According to r2SCANh, NiGaF5 (Immm) has a computed band gap of 4.46 eV.
According to rVV10, Sr2Pd4As3Pb (#115) has a computed band gap of 0.00 eV.